Calculated properties

[hybrid DFT (HSE06)] GaInO₄Zn (No. 160), W_Ga defect: charge-state transition level (+3/+2) referenced to the VBM = 1.91 eV, charge-state transition level (+3/+2) under the CBM = 1.12 eV
[hybrid DFT (HSE06)] cubic O₃Y₂ (No. 206), v_O–Zr_Y center: charge-state transition level (0/−1) referenced to the VBM = 5.29 eV, charge-state transition level (0/−1) under the CBM = 0.37 eV, charge-state transition level (−1/−2) referenced to the VBM = 5.58 eV, charge-state transition level (−1/−2) under the CBM = 0.08 eV
[hybrid DFT (HSE06)] monoclinic O₂Zr, Sr_Zr–Sr_Zr center (remark: the host may rearrange around Sr_Zr–Sr_Zr(0); the host may rearrange around Sr_Zr(0)): binding energy of the complex (positive if bound) for neutral defects = 1.41 eV
[r²SCAN with HSE06 band edges] La₂O₈S₂Ta₃ (No. 58), v_Ta defect, site 4e at 0 0 0.29, in the growth that favours it most (remark: Its formation energy is below zero at every Fermi level, so either the crystal takes up this defect in bulk, or a competing phase that would limit it isn't listed): formation energy at the VBM for charge state +1 = -0.80 eV, formation energy at the VBM for charge state 0 = -0.15 eV, formation energy at the VBM for charge state -2 = 1.44 eV, formation energy at the VBM for charge state -3 = 2.63 eV
[r²SCAN+rVV10 with HSE06 band edges] Ag₂In₂Se₃Te (No. 5), Hᵢ defect: charge-state transition level (+1/0) referenced to the VBM = 0.92 eV, charge-state transition level (+1/0) under the CBM = 0.01 eV
[r²SCAN+rVV10 with HSE06 band edges] pyrite-type MgTe₂, Sb_Te defect, in the growth that favours it most (remark: further charges may be stable): formation energy at the VBM for charge state 0 = 1.73 eV, formation energy at the VBM for charge state -1 = 2.15 eV
[DFT (r2SCAN)] FeNiRh4Al2 (P4/mmm), (100) surface, ending in NiRh2Al over FeRh2Al: work function = 4.75 eV
[hybrid DFT (HSE06)] P₃RhSi₃ (No. 4), (100) surface, top layer Si, then P, P, Si and Si, from the bulk band edges: EA = 3.94 eV